Calculated properties

r2SCAN gives tetragonal Ti₂Fe₂Ir₂ZnSi (space group P4mm) a density of 11.20 g/cm3, an E_compound − E_competing phases of 77 meV per atom and an atomization energy per atom of 5.46 eV per atom. HSE06 predicts that trigonal Na₆BaCa₃Nb₂P₈ (space group P3̄m1) has a calculated Eg of 1.25 eV. r2SCAN+rVV10 gives orthorhombic Mg₂GeSe₃ (space group Imm2) a G of 42 GPa and an elastic modulus (E) of 103 GPa. HSE06 gives TlSc3Te5 (space group C2/m) an E_form of -1.28 eV per atom. r2SCAN+rVV10 gives the (101̄7) surface of rhombohedral NaDyS₂ (space group R3̄m) a surface energy per unit area of 0.69 J/m^2. r2SCAN+rVV10 predicts that rhombohedral Li₃TlF₆ (space group R3) has an E_form of -2.73 eV per atom. HSE06 gives hexagonal KMgHF₂ (space group P6₃/mmc) a calculated Eg of 5.82 eV. r2SCAN predicts that monoclinic Fe₃Pt₇ (space group C2/m) has a net magnetization of 1.23 μB per atom. r2SCAN predicts that the (321) surface of tetragonal CdIn (space group I4₁/a) has a WF of 3.89 eV. r2SCAN's bands fitted to HSE06's (with spin-orbit coupling) gives CuPt-ordered Ga2AsP (space group R3m) a band-gap energy of the bands employed, from HSE06 with spin-orbit coupling (SOC) of 1.77 eV. r2SCAN predicts that monoclinic TiSn₆O₈ (space group P2₁/c) has a G of 24 GPa and an elastic modulus (E) of 57 GPa. r2SCAN+U predicts that the (111) surface of K3VO4 (space group P213) (remark: may be polar) has a surface energy per unit area of 0.40 J/m^2.